Simulation summary

According to DFT (PBEsol), Ga6Al2P4Sb3As [Cm] has an excess enthalpy over a mechanical mixture of Pm Ga3AlP2Sb2 and Pm Ga3AlP2As2 of 6.061 meV atom⁻¹.